Simulation summary

diamond cubic Si in Fd-3m, Ga on Si's site next to Te on Si's site, net spin 0 μB at charge +1 and 1 μB at charge 0
functional: DFT-HSE06
remark: depends on the cell's size
mass-weighted atomic displacement between the relaxed +1 and 0 charge states: 0.69 amu^½ Å
ΔR$_{max}$ between charge states +1 and 0: 0.04 Å

α-Al$_{2}$O$_{3}$, point defect Tc$_{Al}$, net magnetization 2 μB (q = +2), 3 μB (q = +1)
functional: HISS
mass-weighted atomic displacement between the relaxed +2 and +1 charge states: 1.12 amu^½ Å
ΔR$_{max}$ between charge states +2 and +1: 0.13 Å

monoclinic ZrO$_{2}$ in P2$_{1}$/c, no. 14, point defect Ag$_{Zr}$, net magnetization 0 μB (q = -1), 1 μB (q = -2)
functional: DFT-r2SCAN
mass-weighted atomic displacement between the relaxed -1 and -2 charge states: 2.94 amu^½ Å
ΔR$_{max}$ between charge states -1 and -2: 0.24 Å